Calculated properties

1. Sn3Si2Ge11 (Pm): SevenNet-l3i5 (machine-learned potential) ΔH_f 0.05 eV per atom
2. EuAg3Au2 (Cmmm): MACE-MPA-0 (machine-learned potential) ΔH_f -0.30 eV per atom